Computed values

| crystal | theory | remark | standard deviation of the dissociation energy into two hydroxyls over sites next to voids [eV] |
|---|---|---|---|
| water interstitial (H2O or 2 OH) in a-InGaZnO4 (low density, 5.53 g cm⁻³) | HSE06 (relaxed in HSE06) | a learned potential made the glass; not checked against measurements, and a related check on crystals missed | 0.37 |